At the hybrid DFT (HSE06) level, tetragonal NbCo$_{4}$Ti$_{5}$ (space group P4/mmm, #123) (remark: doubtful) shows a magnetic moment of 0.3 μB/atom.